DFT results

According to ωB97M-V/SMD//B3LYP-D4, the solute Si(OH)3-Si(GeH3)3 in liquid H2O (pre-attack state, target bond denoted by the dash) has a Si-Si Wiberg bond order (bond to the leaving group) of 0.88, an intrinsic atomic orbital charge on the central Si of 1.58 e, an intrinsic atomic orbital charge on the leaving Si of -0.16 e, a HOMO energy of -9.488 eV and a LUMO energy (may be a diffuse state) of 0.775 eV.
According to ωB97M-V/SMD//B3LYP-D4, the first TS in water-mediated Si-Si bond cleavage of the silicon cluster SiF3-SiH2F in aqueous solution (3 further explicit waters, in pure water, associative path; at this point: Si-O forms and H transfer) has a Si-Si Wiberg bond order (bond to the leaving group) of 0.87, an intrinsic atomic orbital charge on the central Si of 1.66 e, an intrinsic atomic orbital charge on the leaving Si of 0.85 e and a Si-O Wiberg bond order (forming bond) of 0.22.